Computed values

At the r2SCAN+D3(BJ) level, P at the Se position (P_Se) (site 4 of 4) in hexagonal VMo2NbSe8 (space group P-6m2) (1 of 24 replaced) (remark: doubtful) shows a ΔE_sub of 1.45 eV.
According to DFT-PBEsol, a neutral Zr vacancy in Zr3TiNb3N8 (space group R-3m) (30-atom cell) has a density of states within about 0.4 eV of the Fermi energy of 0.306 states/eV per atom.